Simulation summary

When N16Zr15 in P-1 is calculated with HSE06, the theoretical VBM–CBM gap is 0.00 eV.